First-principles data

[LAK on r²SCAN geometries] amorphous InGaZnO_x (In/Ga/Zn molar ratio 1/4/1), O atom (bonded to 1 In, 1 Ga and 1 Zn; 2.71 Å from the defect) at interstitial H (charge -1; as H on metal; nearest metals Zn at 1.8 Å, In at 1.9 Å, Ga at 2.9 Å, Zn at 2.9 Å and In at 3.1 Å) (remark: such values missed their lab check; a learned potential made the glass; usually not the lowest form at this charge): ¹⁷O NMR quadrupolar coupling parameter C_Q = 4.72 MHz
[r2SCAN] amorphous ternary oxide containing indium and gallium in a mole ratio of 1 to 5, O atom (bonded to 3 Ga; 2.70 Å from the defect) at an O vacancy holding one H (charge +1; as H on metal; the missing O was bonded to 3 Ga; nearest metals Ga at 1.9 Å, Ga at 2.2 Å, Ga at 2.5 Å, Ga at 3.4 Å and Ga at 3.4 Å) (remark: such values missed their lab check; a learned potential made the glass; includes a lasting rearrangement of the glass): ¹⁷O NMR quadrupolar coupling parameter C_Q = 5.49 MHz, η_Q = 0.34
[LAK on r²SCAN geometries] amorphous In-Ga-Zn oxide (In:Ga:Zn = 2:1:3), O atom (bonded to 2 In and 2 Zn; 3.61 Å from the defect) at an O vacancy holding two H (charge 0; as two H on metals; the missing O was bonded to 3 In and 1 Zn; nearest metals In at 2.0 Å, In at 2.1 Å, Zn at 2.5 Å, In at 2.6 Å and Zn at 3.2 Å) (remark: such values missed their lab check; a learned potential made the glass): ¹⁷O NMR quadrupolar coupling parameter C_Q = -1.45 MHz
[HSE06 on r²SCAN geometries] amorphous ternary oxide containing indium and gallium in a mole ratio of 1 to 2, O atom (bonded to 2 In and 1 Ga; 3.13 Å from the defect) at an O vacancy (charge 0; the missing O was bonded to 3 In and 1 Ga; nearest metals Ga at 1.8 Å, In at 2.0 Å, In at 2.0 Å, In at 2.8 Å and In at 3.6 Å) (remark: such values missed their lab check; a learned potential made the glass): ¹⁷O NMR quadrupolar coupling parameter C_Q = 5.77 MHz
[r2SCAN] amorphous InGaZnO_x (In/Ga/Zn molar ratio 2/3/1), O atom (bonded to 1 In, 2 Ga and 1 Zn; to 1 In, 1 Ga and 1 Zn without the defect; 3.33 Å from the defect) at interstitial H (charge +1; as a hydroxyl; nearest metals Ga at 2.6 Å, In at 2.7 Å, In at 2.7 Å, Zn at 3.2 Å and Ga at 3.2 Å) (remark: such values missed their lab check; a learned potential made the glass; includes a lasting rearrangement of the glass): ¹⁷O NMR quadrupolar coupling parameter C_Q = 3.29 MHz, η_Q = 0.37
[LAK on r²SCAN geometries] amorphous ternary oxide containing indium and zinc in a mole ratio of 1 to 3, O atom (bonded to 2 In and 3 Zn; to 2 In and 2 Zn without the defect; 3.81 Å from the defect) at an O vacancy with one H 2.1 Å away (charge -1; as H on metal; the missing O was bonded to 2 In and 2 Zn; the metals nearest to the vacant site are Zn at 1.7 Å, In at 2.0 Å, Zn at 2.3 Å, In at 2.6 Å and Zn at 2.6 Å) (remark: such values missed their lab check; a learned potential made the glass; it may ionize in a larger cell; metals trap two of the electrons, and in HSE06 such forms are almost never as stable as charge +1): ¹⁷O NMR quadrupolar coupling parameter C_Q = -1.64 MHz
[LAK on r²SCAN geometries] glassy InGaZnO4, O atom (bonded to 2 In and 1 Ga; 2.58 Å from the defect) at an O vacancy with one H 2.7 Å away (charge -1; as H on metal; the missing O was bonded to 1 In and 3 Zn; the metals nearest to the vacant site are In at 1.4 Å, Zn at 2.2 Å, Zn at 2.4 Å, Zn at 3.0 Å and In at 3.2 Å) (remark: such values missed their lab check; a learned potential made the glass; metals trap two of the electrons, and in HSE06 such forms are almost never as stable as charge +1; includes a lasting rearrangement of the glass): ¹⁷O NMR quadrupolar coupling parameter C_Q = 3.32 MHz
[LAK on r²SCAN geometries] amorphous ternary oxide containing gallium and zinc in a mole ratio of 2 to 1, O atom (bonded to 2 Ga and 1 Zn; to 1 Ga and 2 Zn without the defect; 3.42 Å from the defect) at interstitial H (charge +1; as a hydroxyl; nearest metals Ga at 2.3 Å, Ga at 2.6 Å, Ga at 2.7 Å, Ga at 3.1 Å and Ga at 3.3 Å) (remark: such values missed their lab check; a learned potential made the glass; includes a lasting rearrangement of the glass): ¹⁷O NMR quadrupolar coupling parameter C_Q = 5.80 MHz
[HSE06 on r²SCAN geometries] amorphous Ga-Zn oxide (Ga:Zn = 5:1), O atom (bonded to 2 Ga and 1 Zn at 1.82 to 1.99 Å) (the lower in coupling of 2 such), defect-free, quenched sample 3 (remark: such values missed their lab check; a learned potential made the glass): ¹⁷O NMR quadrupolar coupling parameter C_Q = 5.88 MHz
[HSE06 on r²SCAN geometries] amorphous Ga-Zn oxide (Ga:Zn = 1:1), O atom (bonded to 2 Ga and 1 Zn at 1.85 to 1.89 Å), defect-free, quenched sample 3 (remark: such values missed their lab check; a learned potential made the glass): ¹⁷O NMR quadrupolar coupling parameter C_Q = 6.00 MHz
[r2SCAN] amorphous InGaZnO_x (In/Ga/Zn molar ratio 1/2/1), O atom (bonded to 2 In and 2 Zn; 2.82 Å from the defect) at an O vacancy (charge +2; the missing O was bonded to 1 In and 2 Ga; nearest metals In at 2.4 Å, Ga at 2.4 Å, Zn at 2.7 Å, Zn at 2.8 Å and Zn at 3.0 Å) (remark: such values missed their lab check; a learned potential made the glass): ¹⁷O NMR quadrupolar coupling parameter C_Q = 2.14 MHz, η_Q = 0.71
[HSE06 on r²SCAN geometries] amorphous InGaZnO_x (In/Ga/Zn molar ratio 1/3/6), O atom (bonded to 1 Ga and 3 Zn at 1.87 to 2.11 Å), quenched sample no. 7, free of defects (remark: such values missed their lab check; a learned potential made the glass): ¹⁷O NMR quadrupolar coupling parameter C_Q = 2.79 MHz
[LAK on r²SCAN geometries] amorphous In-Ga-Zn oxide (In:Ga:Zn = 10:1:1), O atom (bonded to 3 In and 1 Zn; 2.85 Å from the defect) at an O vacancy (charge +2; the missing O was bonded to 3 In and 1 Zn; nearest metals In at 2.0 Å, Zn at 2.2 Å, In at 2.2 Å, In at 2.9 Å and Zn at 3.1 Å) (remark: such values missed their lab check; a learned potential made the glass; includes a lasting rearrangement of the glass): ¹⁷O NMR quadrupolar coupling parameter C_Q = 2.89 MHz
[HSE06 on r²SCAN geometries] amorphous ternary oxide containing indium and gallium in a mole ratio of 2 to 1, O atom (bonded to 3 In at 2.02 to 2.15 Å), quenched sample no. 5, free of defects (remark: such values missed their lab check; a learned potential made the glass): ¹⁷O NMR quadrupolar coupling parameter C_Q = 5.39 MHz
[r2SCAN] amorphous InGaZnO_x (In/Ga/Zn molar ratio 3/2/1), O atom (bonded to 2 Ga and 1 Zn; 3.37 Å from the defect) at an O vacancy holding one H (charge -1; as H on metal; the missing O was bonded to 1 In, 2 Ga and 1 Zn; nearest metals Ga at 1.8 Å, In at 1.9 Å, Ga at 2.3 Å, Zn at 2.3 Å and Ga at 3.5 Å) (remark: such values missed their lab check; a learned potential made the glass; metals trap two of the electrons, and in HSE06 such forms are almost never as stable as charge +1): ¹⁷O NMR quadrupolar coupling parameter C_Q = 4.55 MHz, η_Q = 0.57
[HSE06 on r²SCAN geometries] amorphous In-Zn oxide (In:Zn = 2:1), O atom (of a hydroxyl; neighbours In at 2.16 Å (which has 6 O), In at 2.17 Å (5 O), In at 2.33 Å (5 O); H at 0.990 Å; 0.99 Å from the defect) at interstitial H (charge +1; as a hydroxyl; nearest metals In at 2.6 Å, In at 2.6 Å, In at 2.7 Å, Zn at 2.8 Å and Zn at 2.9 Å) (remark: such values missed their lab check; a learned potential made the glass): ¹⁷O NMR quadrupolar coupling parameter C_Q = -5.22 MHz, η_Q = 0.43
[LAK on r²SCAN geometries] glassy Ga2O3, O atom (bonded to 3 Ga; 3.46 Å from the defect) at an O vacancy holding one H (charge -1; as H on metal; the missing O was bonded to 3 Ga; nearest metals Ga at 1.4 Å, Ga at 1.5 Å, Ga at 2.6 Å, Ga at 2.8 Å and Ga at 3.4 Å) (remark: such values missed their lab check; a learned potential made the glass; the structure isn't a minimum in HSE06; metals trap two of the electrons): ¹⁷O NMR quadrupolar coupling parameter C_Q = 6.07 MHz
[LAK on r²SCAN geometries] amorphous ternary oxide containing indium and zinc in a mole ratio of 1 to 2, O atom (neighbours Zn at 2.00 Å (which has 3 O), Zn at 2.02 Å (4 O), In at 2.11 Å (4 O), In at 2.31 Å (6 O); 2.66 Å from the defect) at an O vacancy (charge 0; the missing O was bonded to 2 In and 2 Zn; nearest metals In at 1.8 Å, Zn at 1.8 Å, Zn at 2.5 Å, In at 2.7 Å and Zn at 3.1 Å) (remark: such values missed their lab check; a learned potential made the glass): ¹⁷O NMR quadrupolar coupling parameter C_Q = -1.65 MHz, η_Q = 0.37
[HSE06 on r²SCAN geometries] amorphous InGaZnO_x (In/Ga/Zn molar ratio 2/1/2), O atom (bonded to 2 In, 1 Ga and 1 Zn; 2.82 Å from the defect) at an O vacancy (charge +2; the missing O was bonded to 2 In, 1 Ga and 1 Zn; nearest metals Ga at 1.6 Å, Zn at 2.1 Å, In at 2.6 Å, In at 2.8 Å and Zn at 3.4 Å) (remark: such values missed their lab check; a learned potential made the glass): ¹⁷O NMR quadrupolar coupling parameter C_Q = -2.55 MHz
[r2SCAN] amorphous In-Zn oxide (In:Zn = 5:1), O atom (bonded to 4 In at 2.14 to 2.29 Å), defect-free, quenched sample 4 (remark: such values missed their lab check; a learned potential made the glass): ¹⁷O NMR quadrupolar coupling parameter C_Q = 1.80 MHz, η_Q = 0.73
[LAK on r²SCAN geometries] amorphous ternary oxide containing gallium and zinc in a mole ratio of 1 to 5, O atom (bonded to 1 Ga and 3 Zn; 2.68 Å from the defect) at an O vacancy holding two H (charge 0; as two H on metals; the missing O was bonded to 2 Ga and 1 Zn; nearest metals Ga at 1.8 Å, Zn at 2.0 Å, Ga at 2.8 Å, Zn at 3.2 Å and Zn at 3.3 Å) (remark: such values missed their lab check; a learned potential made the glass; includes a lasting rearrangement of the glass): ¹⁷O NMR quadrupolar coupling parameter C_Q = 3.25 MHz